TiMoMn4 [F-43m], neutral Ti-on-Mo antisite, 24-atom cell by r²SCAN -> density of states within about 0.4 eV of the Fermi level 1.341 states/eV per atom
TaAu4 [I4/mmm] by MS0 -> density of states within about 0.2 eV of the Fermi level 0.419 states/eV per atom
Y6AsPSb4 [Cmmm] by r²SCAN -> density 5.590 g/cm³, mean distance to the nearest neighbour 2.951 Å, lattice constant a 6.071 Å, lattice constant b 18.15 Å, lattice constant c 6.073 Å, mean distance from P to its 6 nearest neighbours 2.969 Å
Au3Ag4 [C2/m] by PET-OMat-S (machine-learned potential) -> formation energy -0.02 eV/atom
ordered PbS0.25Se0.75 [Imm2], Ga dopant on a Pb site (site 2 of 3), 1 out of 16 by HSE06 (remark: doubtful: it includes the strain energy of another functional's geometry) -> substitution energy 1.04 eV
Sc2AsTe [P63/mmc], (11-20) facet, 3.9 Å thick layer by HSE06 (remark: doubtful: it includes the strain energy of another functional's geometry) -> surface energy 0.78 J/m2
Zr4MoGe3 [I4/mcm] by r²SCAN -> elastic constant C33 272.2 GPa, elastic constant C44 51.09 GPa, Poisson's ratio (Hill average) 0.280, longitudinal speed of sound in a polycrystal 5.718 km/s, transverse speed of sound in a polycrystal 3.160 km/s, elastic Debye temperature 396.5 K
cesium hexabromouranate(IV) [Fm-3m], (111) facet, 12.7 Å thick layer by r²SCAN -> net magnetic moment 0.22 μB/atom
Au2InSn3 [P-6m2], neutral In-on-Au antisite defect (next to 1 Au, 1 In and 6 Sn), 36-atom cell, μi = μi(pure element) by rMS-RPBEl (remark: doubtful: it includes the strain energy of another functional's geometry) -> formation energy 0.60 eV
Sr2CuPd [Cm] by PET-MAD-S 1.6 (machine-learned potential) -> energy of mixing from SrCu and SrPd in the R-3m structure -68.64 meV/atom
Al2MnWO8 [Cmmm] by TASK -> largest spin moment on one atom 3.046 μB
TiWPt2Al4 [Pmm2], neutral Al vacancy (site 2 of 4), 32-atom cell, μi = μi(pure element) by MACE-MPA-0 (machine-learned potential) -> formation energy 2.22 eV